r2SCAN+rVV10 predicts that tetragonal (P42/nmc) Hf0.5Zr0.5O2 with Y on 6.25% of the cation sites and P on 6.25% of the cation sites (stress-free, one quasi-random Hf14Zr14Y2P2O64 cell) (remark: the tetragonal cell is distorted, and is tetragonal only on average) has an effective coordination number of P of 4.0, a mean bond length of P of 1.562 Å, an effective coordination number of O of 3.0 and a mean bond length of O of 2.062 Å.